| formula | method | remark | energy of reaction with all species adsorbed separately [eV] |
|---|---|---|---|
| dissociation step *CH2C(C)C(C)CHCHCC → *CH2C(C)C(C)CHCHC + *C on the (0001) facet of Ru | rev-vdW-DF2 | not checked against measurements | -0.63 |